First-principles data

a Si dangling bond (backed by two Si and one Ge) with B in place of the Si near the interface of SiO2 on Si0.5Ge0.5(001) strained to Si, 0.8 Å into the Si0.5Ge0.5 from interface 2 / HISS (remark: one site in one model; the same calculation in HSE06 missed its lab check) / 0/-1 CTL relative to the Si$_{0.5}$Ge$_{0.5}$ VBM 0.65 eV